Compound & Space group & Method & Remark & Average v$_{F}$ [10⁵ m/s] \\
\hline
AlInPd$_{2}$ & Fm-3m & r²SCAN & doubtful & 11.52 \\